We ran r²SCAN with the gap of HSE06, with independent particles on ZrBaTeO₆ [P3̄1c, trigonal] and found that its highest principal refractive index at 633 nm is 1.87.

We ran DFT (r2SCAN) on CrGaSe₃ [Pnma, orthorhombic] and found that its calculated band gap is 1.42 eV.

We ran hybrid DFT (HSE06) on SnCdCu₂Se₂S₂ [C2, monoclinic] and found that its calculated band gap is 0.95 eV.

We ran DFT (r2SCAN) on AlTcHf₂ [P4/mmm, tetragonal] and found that its volume is 17.9 Å³/atom.

When Ti₄MgN₅ [Immm, orthorhombic] is calculated with r²SCAN with the coupling to phonons, the Sommerfeld coefficient γ in r2SCAN, with any correction for spin-orbit coupling is 11.91 mJ/(mol K²).

We ran Boltzmann equation in r²SCAN, with Mg's mass set to 12 on MgGeTeO₆ [P3̄1c, trigonal] (temperature: 300, mass of: Mg, mass: 12.0) and found that its share of the lattice thermal conductivity that is tunnelling between modes at 300 K by the Boltzmann equation in r2SCAN, with one element's mass changed is 2.78 %, its share of the heat-carrying phonons' scattering that is by four-phonon collisions at 300 K by the Boltzmann equation in r2SCAN, with one element's mass changed is 2.6 %, its free path beyond which half of the heat is carried at 300 K by the Boltzmann equation in r2SCAN, with one element's mass changed is 40.8 nm, its lattice thermal conductivity along a at 300 K by the Boltzmann equation in r2SCAN, with one element's mass changed is 16.96 W/(m K), its lattice thermal conductivity along b at 300 K by the Boltzmann equation in r2SCAN, with one element's mass changed is 16.96 W/(m K) and its lattice thermal conductivity along c at 300 K by the Boltzmann equation in r2SCAN, with one element's mass changed is 7.11 W/(m K).

When the (11-2) surface of Ti4V3 [P21/m] is calculated with DFT (r2SCAN), the surface energy is 2.14 J/m2.

We ran DFT (r2SCAN) on Ru₄U₂Y₃ [I4/mmm, tetragonal] and found that its largest atomic moment is 1.16 μB, its magnetisation is 0.14 T, its size of the spin polarisation at Fermi level is 45 % and its lead of parallel spins over the best other order is 7 meV per magnetic atom.

We ran DFT (r2SCAN) on beta-niobium subnitride [P3̄1m, trigonal] and found that its phonon-limited resistivity at 300 K along the best direction in r2SCAN, with any correction for spin-orbit coupling is 27.18 μΩ cm.

We ran r²SCAN+rVV10 on SnTe₃ (101̄) [P2₁/m, monoclinic] and found that its surface energy is 0.27 J/m2.

We ran r²SCAN+U on double perovskite UNiSr₂O₆ and found that its volume is 13.6 Å³/atom.

We ran r²SCAN+U on MnSb2O6 [P321] and found that its shear modulus is 71 GPa and its Young's modulus is 186 GPa.